First-principles data

LAK on r2SCAN geometries run on amorphous InGaZnO_x (In/Ga/Zn molar ratio 4/2/3), O atom (bonded to 2 In and 2 Zn; 3.57 Å from the defect) at interstitial H (charge -1; as H on metal; nearest metals In at 1.9 Å, Ga at 2.0 Å, Ga at 2.1 Å, Ga at 2.8 Å and Zn at 3.4 Å) (remark: such values missed their lab check; a learned potential made the glass; usually not the lowest form at this charge) finished: quadrupole coupling C_Q of ¹⁷O = 2.90 MHz
LAK on r2SCAN geometries run on low-density amorphous structure of InGaZnO4 at 4.75 grams per cubic centimetre, O atom (neighbours Zn at 1.90 Å (which has 4 O), In at 2.07 Å (4 O), In at 2.15 Å (5 O); 2.91 Å from the defect) at an O vacancy holding two H (charge 0; as two H on metals; the missing O was bonded to 2 In and 1 Ga; nearest metals Ga at 1.9 Å, In at 2.3 Å, In at 2.3 Å, In at 3.5 Å and Zn at 4.0 Å) (remark: such values missed their lab check; a learned potential made the glass) finished: quadrupole coupling C_Q of ¹⁷O = 4.26 MHz, field-gradient asymmetry η = 0.88
LAK on r2SCAN geometries run on amorphous In-Ga-Zn oxide (In:Ga:Zn = 3:1:2), O atom (bonded to 1 In and 3 Zn; 3.82 Å from the defect) at interstitial H (charge +1; as a hydroxyl; nearest metals Zn at 2.2 Å, Ga at 2.5 Å, In at 2.6 Å, In at 2.9 Å and In at 2.9 Å) (remark: such values missed their lab check; a learned potential made the glass) finished: quadrupole coupling C_Q of ¹⁷O = 2.38 MHz
DFT-r2SCAN run on amorphous InGaZnO_x (In/Ga/Zn molar ratio 3/1/1), O atom (bonded to 1 In, 1 Ga and 2 Zn; 2.92 Å from the defect) at an O vacancy holding one H (charge +1; as H on metal; the missing O was bonded to 2 In and 1 Zn; nearest metals In at 1.8 Å, Zn at 1.9 Å, In at 2.1 Å, In at 3.3 Å and Zn at 3.4 Å) (remark: such values missed their lab check; a learned potential made the glass; includes a lasting rearrangement of the glass) finished: quadrupole coupling C_Q of ¹⁷O = -3.41 MHz, field-gradient asymmetry η = 0.17
DFT-r2SCAN run on amorphous Ga-Zn oxide (Ga:Zn = 1:2), O atom (bonded to 2 Ga and 1 Zn; 3.39 Å from the defect) at an O vacancy holding one H (charge -1; as H on metal; the missing O was bonded to 2 Ga and 1 Zn; nearest metals Ga at 1.6 Å, Ga at 1.7 Å, Zn at 2.1 Å, Zn at 2.6 Å and Zn at 3.5 Å) (remark: such values missed their lab check; a learned potential made the glass; metals trap two of the electrons, and in HSE06 such forms are almost never as stable as charge +1) finished: quadrupole coupling C_Q of ¹⁷O = 5.36 MHz, field-gradient asymmetry η = 0.70
LAK on r2SCAN geometries run on amorphous InGaZnO_x (In/Ga/Zn molar ratio 2/1/2), O atom (bonded to 1 In and 3 Zn; 2.58 Å from the defect) at interstitial H (charge -1; as H on metal; nearest metals Zn at 1.5 Å, Zn at 1.9 Å, Zn at 2.3 Å, In at 2.7 Å and Zn at 3.3 Å) (remark: such values missed their lab check; a learned potential made the glass; usually not the lowest form at this charge; includes a lasting rearrangement of the glass) finished: quadrupole coupling C_Q of ¹⁷O = -2.78 MHz
DFT-r2SCAN run on amorphous InGaZnO_x (In/Ga/Zn molar ratio 5/1/3), O atom (bonded to 1 In, 1 Ga and 1 Zn; 3.30 Å from the defect) at an O vacancy (charge +2; the missing O was bonded to 2 In, 1 Ga and 1 Zn; nearest metals In at 2.3 Å, In at 2.3 Å, Zn at 2.5 Å, Ga at 2.9 Å and In at 3.3 Å) (remark: such values missed their lab check; a learned potential made the glass; the structure isn't a minimum in HSE06; includes a lasting rearrangement of the glass) finished: quadrupole coupling C_Q of ¹⁷O = 4.85 MHz, field-gradient asymmetry η = 0.69
LAK on r2SCAN geometries run on amorphous In-Zn oxide (In:Zn = 5:1), O atom (bonded to 4 In; 3.06 Å from the defect) at interstitial H (charge -1; as a hydroxyl; nearest metals In at 2.7 Å, In at 2.8 Å, In at 2.8 Å, In at 2.8 Å and In at 2.9 Å) (remark: such values missed their lab check; a learned potential made the glass; metals trap two of the electrons, and in HSE06 such forms are almost never as stable as charge +1; includes a lasting rearrangement of the glass) finished: quadrupole coupling C_Q of ¹⁷O = -1.05 MHz
HSE06 on r2SCAN geometries run on amorphous In-Ga-Zn oxide (In:Ga:Zn = 3:2:1), O atom (bonded to 2 In, 1 Ga and 1 Zn; 2.54 Å from the defect) at an O vacancy (charge 0; the missing O was bonded to 3 In and 1 Ga; nearest metals In at 1.4 Å, Ga at 2.1 Å, In at 2.3 Å, In at 2.6 Å and Zn at 3.3 Å) (remark: such values missed their lab check; a learned potential made the glass; it may ionize in a larger cell) finished: quadrupole coupling C_Q of ¹⁷O = 4.72 MHz
DFT-r2SCAN run on amorphous ternary oxide containing indium and gallium in a mole ratio of 3 to 1, O atom (bonded to 2 In and 1 Ga; 3.45 Å from the defect) at an O vacancy (charge 0; the missing O was bonded to 2 In and 1 Ga; nearest metals Ga at 1.6 Å, In at 2.0 Å, In at 2.2 Å, Ga at 3.0 Å and In at 3.5 Å) (remark: such values missed their lab check; a learned potential made the glass) finished: quadrupole coupling C_Q of ¹⁷O = 6.11 MHz, field-gradient asymmetry η = 0.30
DFT-r2SCAN run on amorphous InGaZnO_x (In/Ga/Zn molar ratio 4/1/1), O atom (bonded to 2 In and 1 Ga; to 3 In and 1 Ga without the defect; 2.61 Å from the defect) at interstitial H (charge -1; as H on metal; nearest metals Zn at 1.7 Å, In at 2.1 Å, Ga at 2.2 Å, In at 3.2 Å and In at 3.7 Å) (remark: such values missed their lab check; a learned potential made the glass; usually not the lowest form at this charge; includes a lasting rearrangement of the glass; the sign means little, as η is near 1) finished: quadrupole coupling C_Q of ¹⁷O = 4.59 MHz, field-gradient asymmetry η = 0.99
LAK on r2SCAN geometries run on amorphous ternary oxide containing indium and zinc in a mole ratio of 2 to 1, O atom (bonded to 3 In; 3.46 Å from the defect) at interstitial H (charge -1; as H on metal; nearest metals In at 1.8 Å, In at 1.9 Å, Zn at 2.9 Å, In at 3.0 Å and Zn at 3.4 Å) (remark: such values missed their lab check; a learned potential made the glass; usually not the lowest form at this charge) finished: quadrupole coupling C_Q of ¹⁷O = 4.80 MHz
DFT-r2SCAN run on amorphous InGaZnO_x (In/Ga/Zn molar ratio 1/2/1), O atom (bonded to 1 In, 1 Ga and 1 Zn; 3.50 Å from the defect) at interstitial H (charge -1; as a hydroxyl; nearest metals Zn at 2.5 Å, Zn at 2.5 Å, Zn at 2.5 Å, Ga at 3.2 Å and Ga at 3.2 Å) (remark: such values missed their lab check; a learned potential made the glass; metals trap two of the electrons, and in HSE06 such forms are almost never as stable as charge +1; includes a lasting rearrangement of the glass) finished: quadrupole coupling C_Q of ¹⁷O = 4.89 MHz, field-gradient asymmetry η = 0.34
DFT-r2SCAN run on amorphous ternary oxide containing indium and gallium in a mole ratio of 1 to 1, O atom (bonded to 2 In and 1 Ga; 2.99 Å from the defect) at an O vacancy (charge +2; the missing O was bonded to 1 In and 2 Ga; nearest metals Ga at 1.7 Å, Ga at 1.8 Å, In at 2.1 Å, Ga at 3.0 Å and Ga at 3.2 Å) (remark: such values missed their lab check; a learned potential made the glass) finished: quadrupole coupling C_Q of ¹⁷O = 5.28 MHz, field-gradient asymmetry η = 0.45
DFT-r2SCAN run on amorphous InGaZnO_x (In/Ga/Zn molar ratio 10/1/1), O atom (bonded to 3 In and 1 Zn; 3.50 Å from the defect) at interstitial H (charge -1; as H on metal; nearest metals In at 1.8 Å, In at 2.7 Å, In at 2.7 Å, In at 3.1 Å and In at 3.1 Å) (remark: such values missed their lab check; a learned potential made the glass; usually not the lowest form at this charge) finished: quadrupole coupling C_Q of ¹⁷O = -2.10 MHz, field-gradient asymmetry η = 0.54
DFT-r2SCAN run on am-In2O3, O atom (bonded to 4 In; 2.83 Å from the defect) at an O vacancy holding two H (charge +2; as one H on metal and a hydroxyl; the missing O was bonded to 4 In; nearest metals In at 1.9 Å, In at 2.2 Å, In at 2.3 Å, In at 2.5 Å and In at 3.7 Å) (remark: such values missed their lab check; a learned potential made the glass; the sign means little, as η is near 1) finished: quadrupole coupling C_Q of ¹⁷O = 2.81 MHz, field-gradient asymmetry η = 0.94